| Crystal | Case | Method | Bader charge of the reacting S atom at the transition state [e] | Bader charge of the reacting Mo atom at the transition state [e] | Bader charge of the reacting C atom at the transition state [e] |
|---|---|---|---|---|---|
| clean W(110) | reaction [S]* + Mo(MeCp)(CO)2(NO) → [S]Mo(MeCp)(CO)(NO)* + CO (Mo(MeCp)(CO)2(NO) = dicarbonyl(methylcyclopentadienyl)(nitrosyl)molybdenum) at a full inhibitor layer of butanethiol (bound by BuSH → C4H9* + S* + ½ H2; 2.7 per nm²), 1.48 nm² periodic slab model | r²SCAN+rVV10 | -0.95 | 1.52 | 1.03 |